First-principles data

Crystal & Space group & System & Functional & Remark & PAW-sphere p spin population of the atom [electrons] \\
\hline
monoclinic HfO2 & P21/c & interstitial C, charge +3, spin 1/2, about C1 symmetry, nucleus: O with 4 Hf at 2.10 to 2.29 Å, 2.44 Å from the atom with the most spin & HSE & this charge is never the stable one & 0.030 \\